Calculated properties

tetragonal ordered Mg0.5Zn0.5Se in #115, Ni-for-Zn substitution (NiZn), an ordered alloy by r2SCAN+rVV10 with HSE06 band edges (remark: such peaks were too low in GaN; this method missed its lab check on levels) → emission peak energy for radiative hole capture in charge state -1 2.06 eV